Relaxed structures from a DFT study of CN adsorbed on Ir(100)

They can include metastable forms and reference structures, such as a clean host or a free molecule. Learned potentials proposed many of the starting structures, and made any amorphous part.

A slab (CIr80N), relaxed in rev-vdW-DF2 with the first 48 atoms held:
82
Lattice="10.9144 0 0 0 10.9144 0 0 0 22.5" pbc="T T F"
Ir 0 0 6
Ir 2.729 0 6
Ir 5.457 0 6
Ir 8.186 0 6
Ir 0 2.729 6
Ir 2.729 2.729 6
Ir 5.457 2.729 6
Ir 8.186 2.729 6
Ir 0 5.457 6
Ir 2.729 5.457 6
Ir 5.457 5.457 6
Ir 8.186 5.457 6
Ir 0 8.186 6
Ir 2.729 8.186 6
Ir 5.457 8.186 6
Ir 8.186 8.186 6
Ir 1.364 1.364 7.929
Ir 4.093 1.364 7.929
Ir 6.822 1.364 7.929
Ir 9.55 1.364 7.929
Ir 1.364 4.093 7.929
Ir 4.093 4.093 7.929
Ir 6.822 4.093 7.929
Ir 9.55 4.093 7.929
Ir 1.364 6.822 7.929
Ir 4.093 6.822 7.929
Ir 6.822 6.822 7.929
Ir 9.55 6.822 7.929
Ir 1.364 9.55 7.929
Ir 4.093 9.55 7.929
Ir 6.822 9.55 7.929
Ir 9.55 9.55 7.929
Ir 0 0 9.859
Ir 2.729 0 9.859
Ir 5.457 0 9.859
Ir 8.186 0 9.859
Ir 0 2.729 9.859
Ir 2.729 2.729 9.859
Ir 5.457 2.729 9.859
Ir 8.186 2.729 9.859
Ir 0 5.457 9.859
Ir 2.729 5.457 9.859
Ir 5.457 5.457 9.859
Ir 8.186 5.457 9.859
Ir 0 8.186 9.859
Ir 2.729 8.186 9.859
Ir 5.457 8.186 9.859
Ir 8.186 8.186 9.859
Ir 1.359 1.368 11.828
Ir 4.093 1.367 11.823
Ir 6.826 1.368 11.826
Ir 9.549 1.358 11.815
Ir 1.369 4.098 11.803
Ir 4.092 4.089 11.818
Ir 6.815 4.099 11.803
Ir 9.55 4.098 11.816
Ir 1.366 6.82 11.809
Ir 4.092 6.82 11.812
Ir 6.818 6.82 11.808
Ir 9.55 6.82 11.818
Ir 9.549 9.542 11.823
Ir 1.362 9.552 11.815
Ir 4.092 9.55 11.812
Ir 6.823 9.551 11.816
Ir 2.732 2.736 13.64
Ir 5.455 2.737 13.639
Ir 0.009 5.466 13.635
Ir 2.729 5.458 13.634
Ir 5.456 5.458 13.634
Ir 8.177 5.466 13.635
Ir 0.006 8.173 13.634
Ir 2.73 8.181 13.636
Ir 5.456 8.18 13.635
Ir 8.179 8.171 13.633
Ir 2.739 10.908 13.632
Ir 5.449 10.907 13.631
Ir 0.025 2.752 13.736
Ir 8.16 2.754 13.737
Ir 0.07 10.875 13.725
Ir 8.112 10.875 13.727
C 9.549 1.79 14.818
N 9.55 0.532 15.132

A slab (CIr80N), relaxed in rev-vdW-DF2 with the first 48 atoms held:
82
Lattice="10.9144 0 0 0 10.9144 0 0 0 22.5" pbc="T T F"
Ir 0 0 6
Ir 2.729 0 6
Ir 5.457 0 6
Ir 8.186 0 6
Ir 0 2.729 6
Ir 2.729 2.729 6
Ir 5.457 2.729 6
Ir 8.186 2.729 6
Ir 0 5.457 6
Ir 2.729 5.457 6
Ir 5.457 5.457 6
Ir 8.186 5.457 6
Ir 0 8.186 6
Ir 2.729 8.186 6
Ir 5.457 8.186 6
Ir 8.186 8.186 6
Ir 1.364 1.364 7.929
Ir 4.093 1.364 7.929
Ir 6.822 1.364 7.929
Ir 9.55 1.364 7.929
Ir 1.364 4.093 7.929
Ir 4.093 4.093 7.929
Ir 6.822 4.093 7.929
Ir 9.55 4.093 7.929
Ir 1.364 6.822 7.929
Ir 4.093 6.822 7.929
Ir 6.822 6.822 7.929
Ir 9.55 6.822 7.929
Ir 1.364 9.55 7.929
Ir 4.093 9.55 7.929
Ir 6.822 9.55 7.929
Ir 9.55 9.55 7.929
Ir 0 0 9.859
Ir 2.729 0 9.859
Ir 5.457 0 9.859
Ir 8.186 0 9.859
Ir 0 2.729 9.859
Ir 2.729 2.729 9.859
Ir 5.457 2.729 9.859
Ir 8.186 2.729 9.859
Ir 0 5.457 9.859
Ir 2.729 5.457 9.859
Ir 5.457 5.457 9.859
Ir 8.186 5.457 9.859
Ir 0 8.186 9.859
Ir 2.729 8.186 9.859
Ir 5.457 8.186 9.859
Ir 8.186 8.186 9.859
Ir 1.364 1.361 11.814
Ir 4.093 1.361 11.814
Ir 6.82 1.362 11.811
Ir 9.551 1.362 11.811
Ir 1.362 4.086 11.806
Ir 4.095 4.086 11.806
Ir 6.833 4.105 11.835
Ir 9.538 4.105 11.835
Ir 1.361 6.822 11.812
Ir 4.096 6.822 11.812
Ir 6.828 6.823 11.848
Ir 9.544 6.823 11.848
Ir 6.823 9.544 11.818
Ir 9.548 9.544 11.818
Ir 1.361 9.552 11.811
Ir 4.096 9.552 11.811
Ir 0.005 0.003 13.638
Ir 5.452 0.003 13.638
Ir 8.186 0.01 13.636
Ir 0.004 2.722 13.638
Ir 2.729 2.728 13.633
Ir 5.453 2.722 13.638
Ir 8.186 2.691 13.641
Ir 0.033 5.445 13.633
Ir 5.424 5.445 13.633
Ir 2.729 5.456 13.631
Ir 0.025 8.192 13.638
Ir 2.729 8.186 13.632
Ir 5.432 8.192 13.638
Ir 2.729 10.912 13.635
Ir 8.186 5.335 13.743
Ir 8.186 8.286 13.749
C 8.186 7.025 15.221
N 8.185 6.002 15.867
